Q: What does rVV10 give for trigonal TaHfSe4 [#164]?
A: The lowest optical phonon at the zone centre (negative if imaginary) is 15.96 cm⁻¹.

Task: estimate the DFT-HSE06 result for BeSnPSb [Cc].
Answer: lowest optical phonon at the zone centre (negative if imaginary) 76.80 cm⁻¹